DFT results

PET-OMAD-S (machine-learned potential) predicts that monoclinic Zn3Sn3Se5Te in C2/m has an enthalpy of formation of -0.3 eV per atom.
SevenNet-l3i5 (machine-learned potential) predicts that monoclinic Zn2Ge2PAs3 in C2 has an enthalpy of formation of -0.2 eV per atom.
mBEEF gives La2Pd in Pnma an enthalpy of formation of -0.6 eV per atom.
LDA predicts that tetragonal FeCo3 in I4/mmm (remark: doubtful: it includes the strain energy of another functional's geometry) has an enthalpy of formation of 0.1 eV per atom.